tetragonal Rb2BaPtO4 (I-4m2), on the lattice of K2BaPtO4
functional: AM05
density of electronic states g(E) within roughly 0.2 eV on either side of the Fermi level: 1.272 states/eV per atom